A15 V₃Si (Pm3̄n, no. 223); LDA; DOS near EF (about ±0.2 eV): 1.519 states/eV per atom
ε-Ag₃Sn, (010) plane strained biaxially by +3%; PBEsol; DOS near EF (about ±0.2 eV): 0.281 states/eV per atom; mean in-plane stress σ∥ (positive = tensile): 4.095 GPa
PtRhAl₄ (P4/mmm, no. 123); LDA; DOS near EF (about ±0.2 eV): 0.432 states/eV per atom
Ni₂CoPd (P4/mmm, no. 123); PBE; DOS near EF (about ±0.2 eV): 1.135 states/eV per atom; average Fermi velocity: 2.993 10⁵ m/s; degree of spin polarisation around EF: -66.85 %; largest local spin magnetic moment μ_spin: 1.806 μB
Hf2Ti2C3N (R3m); LDA; DOS near EF (about ±0.2 eV): 0.185 states/eV per atom
NbWS₂Se₂ (P6̄m2, no. 187), +3% uniaxial strain parallel to [0001]; LDA; DOS near EF (about ±0.2 eV): 0.489 states/eV per atom
ordered Si₀.₅Ge₀.₅ (P6₃/mmc, no. 194); revPBE; DOS near EF (about ±0.2 eV): 0.372 states/eV per atom; average Fermi velocity: 11.37 10⁵ m/s; relative energy E_rel (reference: P3̄m1 structure): 328.2 meV atom⁻¹
Hf₂TiSe₄Te₂ (P3m1, no. 156), in the unit cell of Hf₂ZrSe₄Te₂; LDA; DOS near EF (about ±0.2 eV): 0.337 states/eV per atom
Heusler MnCo₂Si, under an applied pressure of 7.5 GPa; WC; DOS near EF (about ±0.2 eV): 0.296 states/eV per atom; average Fermi velocity: 5.216 10⁵ m/s; degree of spin polarisation around EF: 96.02 %; largest local spin magnetic moment μ_spin: 2.832 μB; vs measured: MnCo2Si (Heusler, Fm-3m) at ambient pressure: ordered moment 3.57 μB (for Mn)
TiPtAl₂ (Fm3̄m, no. 225), under an applied pressure of 4.5 GPa; PBEsol; DOS near EF (about ±0.2 eV): 0.683 states/eV per atom; average Fermi velocity: 2.805 10⁵ m/s; degree of spin polarisation around EF: 62.54 %
ZrVW (Imma, no. 74); rSCAN; DOS near EF (about ±0.2 eV): 1.169 states/eV per atom
CuSiSb₂ (P4/mmm, no. 123); AM05; DOS near EF (about ±0.2 eV): 0.498 states/eV per atom